PET-OMat-S (machine-learned potential) predicts that Bi2SnMg [I-42d] (remark: without LO-TO splitting) has a highest phonon wavenumber at q = 0 (without LO–TO splitting) of 221 cm-1.